Simulation summary

* GaZrTe$_{3}$ (#148): r2SCAN+rVV10 magnetic moment per atom 0.00 μ_B/atom
* Al$_{3}$BC (#73): DFT (r2SCAN) E$_{f}$ -0.10 eV atom⁻¹
* Rb3Sc2AlF12 (P31): DFT (r2SCAN) density ρ 3.27 g/cm3, decomposition energy ΔE$_{d}$ (compound minus competing phases) 33 meV per atom, cohesive energy (E$_{coh}$) 5.13 eV atom⁻¹
* Pd$_{9}$S (#139), spin polarisation off: r2SCAN+rVV10 density ρ 10.65 g/cm3, cohesive energy (E$_{coh}$) 4.36 eV atom⁻¹, total DOS at the Fermi energy 1.575 per eV per atom
* gallium(III) arsenate (GaAsO$_{4}$) (#63): r2SCAN+rVV10 density ρ 5.26 g/cm3, decomposition energy ΔE$_{d}$ (compound minus competing phases) 15 meV per atom, cohesive energy (E$_{coh}$) 4.61 eV atom⁻¹; vs experiment: GaAsO4 (hexagonal, P3121): density = 4.2 g/cm³
* ordered Ge$_{0.075}$Si$_{0.925}$C (#8), substitutional boron impurity at the carbon site (B$_{C}$): the study of a defect (r2SCAN+rVV10, against HSE06's band edges) formation energy of the defect with the Fermi level at mid-gap, under growth conditions that favour it 1.57 eV
* 2H-lanthanum(II) bromide (#194): r2SCAN+D4 density ρ 4.80 g/cm3, decomposition energy ΔE$_{d}$ (compound minus competing phases) 10 meV per atom
* CsScRu(CN)6 (F-43m), (110) surface: DFT (r2SCAN) surface formation energy 0.83 J/m2
* titanium trialuminide (TiAl$_{3}$) (#139), (114)-oriented surface: DFT (r2SCAN) surface formation energy 1.76 J/m2
* Zr$_{2}$Mo$_{2}$C$_{3}$ (001) (#12): DFT (r2SCAN) surface formation energy 2.26 J/m2
* La$_{7}$Mn$_{7}$TaO$_{24}$ (#146): hybrid DFT (HSE06) (remark: the magnetic order is undecided) magnetic moment per atom 0.69 μ_B/atom
* Rb$_{2}$Zn$_{2}$ThSeS$_{4}$ (#15): DFT (r2SCAN) magnetic moment per atom 0.00 μ_B/atom
* Nb$_{5}$Au$_{2}$Zn (#25): DFT (r2SCAN) magnetic moment per atom 0.00 μ_B/atom
* LuPtPb (#216): DFT (r2SCAN) E$_{f}$ -0.93 eV atom⁻¹
* aluminium antimonide (AlSb): the study of doping limits (r2SCAN, against HSE06's band edges) p-type doping limit relative to the valence band maximum -0.58 eV, n-type doping limit (E$_{CBM}$ − E$_{F}$) -0.04 eV
* 3R-AgNiO2 (R-3m), (01-12) surface: RPBE (remark: relaxed again to a volume 9% larger than its try's) DFT-RPBE COOH adsorption energy -0.97 eV